Simulation summary

Task: estimate the RS-DDH result for tetragonal BiOCl.
Answer: calculated smallest direct gap 4.313 eV
Experimentally, it has a smallest direct gap of 3.5 eV (298 K, optical absorption).

Q: What does DFT (LDA) give for PbCdSn₂Se₄ [Pmmm] (strained +2.25% in shear between [100] and [010]) (remark: without LO-TO splitting)?
A: The highest zone-center phonon is 148 cm⁻¹.

Task: estimate the vdW-DF2 result for VTiSiC₃ [P3m1].
Answer: density of states within about 0.2 eV of the Fermi level 0.494 states/eV per atom

Task: estimate the PET-OMat-S (machine-learned potential) result for Mg₃ZnGe₄As₈ [P1].
Answer: volume 25 Å³ per atom

Q: What does PET-OMAD-S (machine-learned potential) give for Mg₅In [P6̄2m]?
A: The formation energy is -0.1 eV per atom.

Task: estimate the BEEF-vdW result for Ti₃Zn₆SiGe₂ [C2/m].
Answer: density of states within about 0.4 eV of the Fermi level 0.410 states/eV per atom and energy of mixing from TiZn2Si and TiZn2Ge in the P4/mmm structure 2.088 meV/atom

Q: What does GFN1-xTB (tight binding) give for NbSi₃C₄ [Cm]?
A: The calculated band gap is 0.0 eV.

Q: What does PET-OMAD-S (machine-learned potential) give for SrPdCuZn [R3m]?
A: The elastic constant C44 is 12.70 GPa, the Poisson's ratio (Hill average) is 0.308, the longitudinal speed of sound in a polycrystal is 3.644 km/s, the transverse speed of sound in a polycrystal is 1.919 km/s and the elastic Debye temperature is 232.0 K.

Q: What does r²SCAN+SOC give for BaLu2Ag3 [P4/mmm]?
A: The volume is 25 Å³ per atom.

Task: estimate the DFT (r2SCAN) result for SrLaAg2Sn2 [P-3m1].
Answer: formation energy -0.6 eV per atom

Q: What does DFT (r2SCAN) give for Pt₂CuAu [I4/mmm] (fixed Pt₂CuZn cell)?
A: The density of states within about 0.2 eV of the Fermi level is 0.938 states/eV per atom, the mean Fermi velocity is 3.656 10⁵ m/s, the Drude plasma energy (mean over directions) is 6.438 eV, the Drude plasma energy (in the basal plane) is 6.276 eV, the Drude plasma energy (along c) is 6.749 eV and the resistivity times mean free path, ρλ (mean over directions) is 7.357 10⁻¹⁶ Ω m².

Task: estimate the DFT-PBEsol result for ZrMn₂Co₂Cu [Imm2] (remark: not the ground state).
Answer: mean distance from Mn to its 6 nearest neighbours 2.336 Å

Q: What does DFT (r2SCAN) give for CaPdCuGe₂ [I4̄m2]?
A: The formation energy is -0.6 eV per atom.

Q: What does hybrid DFT (HSE06) give for GeV₂C₂Sn [P3m1]?
A: The volume is 16 Å³ per atom.

Task: estimate the DFT-PBEsol result for Mn₅Fe [P6̄2m] (strained +3.38% in shear between [112̄0] and [11̄00]).
Answer: lowest optical phonon at the zone centre (negative if imaginary) 145.1 cm⁻¹

Q: What does PBEsol+DMFT give for Ti₂Ge₅C₇ [R3m]?
A: The largest lasting moment of a d shell in the paramagnet is 0.031 μB and the largest instantaneous moment of a d shell is 1.456 μB.